CeSi4Th in P6/mmm | DFT-PBEsol | resistivity ρ at 300 K 16.9 μΩ-cm
AcGaAlH in P3m1, temperature: 300, bands: hse06, carriers: holes, doping: 19 | AMSET without the carriers' screening of phonons (r2SCAN's bands fitted to HSE06's, with spin-orbit coupling) | Seebeck coefficient calculated with AMSET at 300 K and a hole concentration of 10¹⁹ cm⁻³ 123 uV/K
La5NS4 in R-3m | DFT-r2SCAN | ΔEf -2.24 eV/atom
half-Heusler LiMgN | DFT-r2SCAN | ΔEf -0.77 eV/atom
PdGa2 in Fm-3m | DFT-r2SCAN | ΔEf -0.43 eV/atom
AlCaGaO4 in P1 | DFT-HSE06 | computed minimum direct energy gap 5.45 eV | volumetric mass density 3.55 g/cm³
K2Mg2H3F3 in R-3m | r2SCAN+rVV10 | volumetric mass density 2.48 g/cm³ | decomposition energy ΔEd (compound minus competing phases) 14 meV per atom | E_coh per atom 3.50 eV/atom
ClCs2N3 in I4/mmm | DD-RSH-CAM with spin-orbit coupling | computed VBM–CBM gap 7.40 eV